C34H20F4O2 (P-1) was studied in r2SCAN+rVV10, where its linear pressure coefficient of Eg equals -70.8 meV/GPa, its theoretical dE_g/d ln V equals 0.90 eV, its theoretical direct band gap deformation potential ∂Eg,dir/∂ln V equals 0.96 eV and its bulk modulus equals 12.7 GPa.

Tutton salt Cs2Co(SO4)2·6H2O was studied in r2SCAN+U, where its linear pressure coefficient of Eg equals 3.6 meV/GPa, its theoretical dE_g/d ln V equals -0.10 eV, its theoretical direct band gap deformation potential ∂Eg,dir/∂ln V equals -0.08 eV, its relative change in magnetic moment per unit volumetric strain, (dM/M)/(dV/V) equals -0.01 and its bulk modulus equals 27.1 GPa.

Within r2SCAN+U, Sr2YCu2CoO7 (Ima2) is found to have a linear pressure coefficient of Eg of 0.6 meV/GPa, a theoretical dE_g/d ln V of -0.08 eV, a theoretical direct band gap deformation potential ∂Eg,dir/∂ln V of -1.98 eV, a relative change in magnetic moment per unit volumetric strain, (dM/M)/(dV/V) of 0.10 and a bulk modulus of 126 GPa.

Within DFT (r2SCAN), PdCrO4 (Cmmm) is found to have a linear pressure coefficient of Eg of 9.4 meV/GPa, a theoretical dE_g/d ln V of -2.32 eV, a theoretical direct band gap deformation potential ∂Eg,dir/∂ln V of -1.35 eV, a relative change in magnetic moment per unit volumetric strain, (dM/M)/(dV/V) of 0.65 and a bulk modulus of 248 GPa.

Cu10FeGe5S20Zn4 (C2) was studied in DFT (r2SCAN), where its linear pressure coefficient of Eg equals -5.9 meV/GPa, its theoretical dE_g/d ln V equals 0.49 eV, its relative change in magnetic moment per unit volumetric strain, (dM/M)/(dV/V) equals 0.12 and its bulk modulus equals 83.3 GPa.

Ba2BiMnS5 (Cmc2_1) was studied in r2SCAN+rVV10, where its linear pressure coefficient of Eg equals 2.3 meV/GPa, its theoretical dE_g/d ln V equals -0.10 eV, its theoretical direct band gap deformation potential ∂Eg,dir/∂ln V equals -0.16 eV, its relative change in magnetic moment per unit volumetric strain, (dM/M)/(dV/V) equals 0.05 and its bulk modulus equals 43.8 GPa.

C16H30Al2N2O2 (P-1) was studied in r2SCAN+rVV10, where its linear pressure coefficient of Eg equals -42.3 meV/GPa, its theoretical dE_g/d ln V equals 0.48 eV, its theoretical direct band gap deformation potential ∂Eg,dir/∂ln V equals 0.52 eV and its bulk modulus equals 11.4 GPa.

Within DFT (r2SCAN), wurtz-kesterite Ag2FeS4Si is found to have a linear pressure coefficient of Eg of -14.9 meV/GPa, a theoretical dE_g/d ln V of 0.98 eV, a theoretical direct band gap deformation potential ∂Eg,dir/∂ln V of 0.78 eV, a relative change in magnetic moment per unit volumetric strain, (dM/M)/(dV/V) of 0.11 and a bulk modulus of 65.6 GPa.